V2MoS5Te (space group P3m1), on the lattice of W2MoS5Te by HISS → theoretical band gap 0.00 eV
BrFILa (space group R3m, rhombohedral) by vdW-DF-C09 → theoretical band gap 2.77 eV
AgBaP (space group P6₃/mmc, hexagonal) by DFT-HSE06 → theoretical band gap 0.79 eV
HfNTa (space group Cmmm, orthorhombic) by DFT-HSE06 → theoretical band gap 0.00 eV
Cl₂F₄Rb₂Ti (space group C2/m, monoclinic) by PBE0 → theoretical band gap 5.76 eV
Ir₅Ni (space group P4/mmm, tetragonal), (110) in-plane biaxial strain of +1% by DFT-HSE06 → theoretical band gap 0.00 eV
CsLiCdS2 (space group I-4m2) by RS-DDH → theoretical band gap 3.65 eV
Ca2HfSe4 (space group I4/mmm) by HSE12 → theoretical band gap 0.77 eV
LiZrRhSn (space group F-43m) by TPSSh → theoretical band gap 1.76 eV
Mg2Hg3S5 (space group R-3m) by DFT-HSE06 → theoretical band gap 0.00 eV
BaBi₂Mn₂ (space group I4/mmm, tetragonal), under 2 GPa pressure by DFT-PBEsol → theoretical band gap 0.00 eV
FeSi-type AlPd, sheared by +2.25% between the [110] and [001] axes by HSE12s → theoretical band gap 0.00 eV